compound & space group & case & theory & remark & result \\
\hline
NbWCo$_{4}$ & F$\bar{4}$3m, #216 & uniaxial strain ∥ [001]: +1.5% & DFT-PBEsol & doubtful & largest spin moment on one atom 0.212 μB \\
HfZr$_{2}$TiO$_{8}$ & C222, #21 & -3% biaxial strain parallel to (001), zero out-of-plane strain & DFT-PBE & doubtful & hole mass (harmonic mean over directions) 2.453 m_e \\
GeTi3O8 & C2 & - & GLLB-SC & - & calculated smallest direct gap 6.060 eV \\
CdSnSb2 & I-42d & - & PET-OMAD-S (machine-learned potential) & - & volume 34.2 Å³/atom \\
SnO$_{2}$ & P4$_{2}$/nmc, #137 & - & revPBE & - & lowest optical phonon at the zone centre (negative if imaginary) 52.83 cm⁻¹ \\
SbBN$_{2}$ & P$\bar{3}$m1, #164 & uniaxial strain ∥ [0001]: +1.5% & rev-vdW-DF2 & - & mean transverse strain -0.015 % \\
TlBiSe$_{2}$ & R$\bar{3}$m, #166 & +2% biaxial strain parallel to (0001) & DFT-PBEsol & - & strain normal to the (0001) plane -2.328 % \\
Al$_{4}$P$_{2}$BiSb & Pmm2, #25 & - & HSE06@PBE & doubtful: the step to a band edge, which was taken from another method's bands, may not hold here & calculated band gap 0.77 eV \\
AlTiSm$_{2}$O$_{6}$ & #123 & - & DFT-PBE & - & volume 11.4 Å³/atom \\
NaAlTe$_{2}$ & Amm2, #38 & - & AM05 & doubtful: it includes the strain energy of another functional's geometry & formation energy -0.44 eV/atom \\
Cu$_{6}$ZnBi & Pmm2, #25 & +2% biaxial strain parallel to (010), zero out-of-plane strain & DFT-PBE & - & calculated band gap 0.00 eV \\
Sc$_{2}$AlN$_{3}$ & Immm, #71 & - & DFT-PBEsol & doubtful: it includes the strain energy of another functional's geometry & formation energy -1.75 eV/atom \\